Compound & Symmetry & Method & Result \\
\hline
LaScNi2 & R-3m & DFT-r2SCAN & electrons per atom (filled shells, Ni 3d) 8.9; band centre from the Fermi level (filled shells, Ni 3d) -1.72 eV \\
C$_{19}$H$_{14}$F$_3$OP & P$\bar{1}$, triclinic & r²SCAN+rVV10 & electrons per atom (filled shells, O 2p) 5.0; band centre from the valence band top (filled shells, O 2p) -1.43 eV; electrons per atom (filled shells, F 2p) 5.3; band centre from the valence band top (filled shells, F 2p) -5.43 eV \\
Au$_3$CoSc$_4$ & P4/mmm, tetragonal & DFT-r2SCAN & electrons per atom (filled shells, Sc 3d) 1.9; band centre from the Fermi level (filled shells, Sc 3d) -2.24 eV; electrons per atom (filled shells, Co 3d) 7.8; band centre from the Fermi level (filled shells, Co 3d) -2.07 eV; electrons per atom (filled shells, Au 5d) 9.6; band centre from the Fermi level (filled shells, Au 5d) -5.26 eV \\
Ir$_2$O$_6$Pb & P$\bar{3}$1m, trigonal & DFT-r2SCAN & electrons per atom (filled shells, O 2p) 4.8; band centre from the Fermi level (filled shells, O 2p) -4.48 eV \\